ordered In0.5Ga0.5Se in R3m, no. 160
functional: LAK
remark: doubtful: it includes the strain energy of another functional's geometry
formation energy: -0.67 eV per atom

Cd2MgSeTe2 in P3m1, no. 156
functional: GGA-PBE
formation energy: -0.66 eV per atom

HfZrGe2O8 in Pmm2, no. 25
functional: GGA-PBEsol
formation energy: -2.42 eV per atom

HfTi2S5Se in P3m1, no. 156
functional: r2SCAN+rVV10
remark: doubtful: it includes the strain energy of another functional's geometry
formation energy: -1.62 eV per atom

Sr2Mn2ZnSn3 in I4mm, no. 107
functional: GGA-PBEsol
formation energy: -0.04 eV per atom

MnCr2As2O10 in Fddd, no. 70
functional: PBE+U
formation energy: -1.81 eV per atom

Au2Ga2Se3Te in P3m1, no. 156
functional: PBE+D3(BJ)
formation energy: -0.07 eV per atom

Ti3V3GaGe in R3, no. 146
functional: GGA-PBE
formation energy: -0.27 eV per atom